Simulation summary

Cu$_{2}$Ca$_{2}$AsSb (P-6m2) by r²SCAN+rVV10 → density of states within about 0.2 eV of the Fermi level 0.135 states/eV per atom
Sc$_{8}$CS$_{4}$ (R-3m) by HSE06 hybrid DFT → formation energy -1.4 eV per atom
Sc3CuZn3Si2 (P31m), Ga substituting for Si, 1 in 6 by GGA-PBEsol → density of states within about 0.4 eV of the Fermi level 0.332 states/eV per atom
AlInPAs (Pmn2$_{1}$) by r2SCAN meta-GGA → lattice constant a 4.094 Å, lattice constant b 8.168 Å, lattice constant c 5.787 Å, density 4.251 g/cm³, mean distance to the nearest neighbour 2.430 Å, shortest distance between two atoms 2.356 Å
MgVN2 (R-3m), (11-20) surface, 8.7 Å film by r2SCAN meta-GGA → work function 3.3 eV
Ru$_{4}$VHf$_{5}$ (P4/mmm), (110) surface, 9.1 Å thin film by GGA-PBEsol (remark: doubtful) → surface energy 2.4 J/m²
LiO$_{2}$Cl (P4$_{2}$/ncm), 2D slab, 2 monolayers by HSE12s → calculated smallest direct gap 4.917 eV
Ti$_{2}$ZrN$_{4}$ (Cmcm), Sb-for-Ti substitution, 1/12 substitution by GGA-PBEsol → density of states within about 0.4 eV of the Fermi level 0.076 states/eV per atom
AlNi$_{5}$Pt$_{6}$ (C2/m), (100) surface, 6.5 Å thin film by HSE12 → density of states within about 0.2 eV of the Fermi level 0.233 states/eV per atom, spin polarisation near the Fermi level 17.94 %, largest spin moment on one atom 1.456 μB
PtSn$_{2}$S$_{6}$ (C2/m), 2D slab, 1-layer slab by r²SCAN+D3(BJ)+SOC → hole mass (harmonic mean over directions) 0.514 m_e
Ir$_{4}$ScY$_{3}$ (P4/mmm) by HSE06 hybrid DFT → density of states within about 0.4 eV of the Fermi level 0.263 states/eV per atom
Na4H4ClF7 (Cm) by r2SCAN meta-GGA → formation energy -2.3 eV per atom
Li4NbFe3O12 (P2) by PBEsol+DMFT (remark: not the ground state) → largest lasting moment of a d shell in the paramagnet 2.852 μB, largest instantaneous moment of a d shell 3.112 μB
Zn$_{8}$SSe$_{4}$Te$_{3}$ (Pm), neutral missing Zn atom (site 6 of 8), supercell size: 32 atoms, reference: pure elements by DFT-LDA (remark: doubtful: it includes the strain energy of another functional's geometry) → formation energy 2.9 eV
CaSc2In3 (P4/mmm) by HSE06 hybrid DFT → calculated band gap 0.0 eV
ZrCs$_{2}$Br$_{5}$I (I4mm), neutral missing I atom, 36-site supercell by r²SCAN+rVV10 → net spin moment of the cell 1 μB, largest spin moment on one atom 0.386 μB
NbTiGe (P-62m), (10-10) surface, 17.8 Å thin film by r2SCAN meta-GGA → mean distance to the nearest neighbour 2.607 Å, distance between the film's outermost nuclei 16.34 Å, shortest distance between two atoms 2.519 Å
Bi$_{2}$SSeI$_{2}$, 2D slab by HSE06 hybrid DFT (remark: doubtful) → electron affinity 4.4 eV
wurtzite-derived MoZn$_{3}$N$_{4}$, W-for-Mo substitution, 1/4 substitution by r2SCAN meta-GGA → lattice constant a 6.503 Å, lattice constant b 5.625 Å, lattice constant c 5.299 Å, mean distance from the doped site to its 4 nearest neighbours 1.871 Å, change in volume per atom 0.172 %
NiSrSi$_{3}$ (I4mm), (100) surface, 6.2 Å thin film by HSE06 hybrid DFT (remark: doubtful) → density of states within about 0.2 eV of the Fermi level 0.396 states/eV per atom
CoZrHf$_{2}$ (Cmc2$_{1}$) by OFR2 → density of states within about 0.4 eV of the Fermi level 1.180 states/eV per atom
Sn$_{2}$Cu$_{4}$Sr (I4/mcm), Ba-for-Sr substitution, 1/4 substitution by r2SCAN meta-GGA → density of states within about 0.4 eV of the Fermi level 0.289 states/eV per atom
MoW$_{2}$Ta (Imm2), (010) surface, 4.5 Å thin film by vdW-DF3-opt1 → work function 4.7 eV
CaLa2ThN4 (I4/mmm) by GGA-PBEsol → calculated gap between filled and empty levels 0.000 eV